{"compound": "ordered InAs0.5Sb0.5", "space_group": "Pmn21", "system": "(100) face, 9.1 Å film", "method": "rev-vdW-DF2", "remark": "doubtful: it includes the strain energy of another functional's geometry", "surface energy γ [J/m2]": 0.50}
{"compound": "Fe2Ni", "space_group": "P-3m1", "method": "PET-OMat-S (machine-learned potential)", "V/N [Å³ per atom]": 11.4}
{"compound": "ordered GaP0.4As0.6", "space_group": "Imm2", "system": "(100) face, 7.9 Å film", "method": "r²SCAN", "average nearest-neighbor distance [Å]": 2.373, "z_max − z_min of the slab's atomic positions [Å]": 6.522, "minimum nearest-neighbour distance [Å]": 2.322}
{"compound": "CaFCl", "space_group": "P3m1", "system": "two-dimensional structure, 1 layer", "method": "PBE+D3(BJ)", "average nearest-neighbor distance [Å]": 2.510, "height difference Δz between the highest and lowest atoms [Å]": 10.75, "cell length a [Å]": 3.925}
{"compound": "Si2CGe", "space_group": "R3m", "system": "N-on-C substitution (N(C)) (site 2 of 2), 1 in 8", "method": "GFN1-xTB (tight binding)", "D(E) averaged from about 0.4 eV below to about 0.4 eV above EF [states/eV per atom]": 0.166}
{"compound": "Mg2Ag", "space_group": "I4/mmm", "system": "Sn-on-Mg substitution (Sn(Mg)), 1 in 18", "method": "r²SCAN", "cell length a [Å]": 3.331, "cell length c [Å]": 10.51, "average distance from the dopant site to its 14 nearest neighbors [Å]": 3.194, "relative change in mean atomic volume [%]": 1.049}
{"compound": "Ag", "space_group": "Fm-3m", "system": "(001) surface, 16.0 Å film", "method": "r²SCAN", "vacuum work function [eV]": 4.21, "experimental value": "work function 4.64 eV (fcc, single crystal, (001) face)"}
{"compound": "FePS3", "space_group": "C2/m", "system": "sheet, 1 layer", "method": "rev-vdW-DF2", "magnetic moment [Bohr magnetons per atom]": 0.75}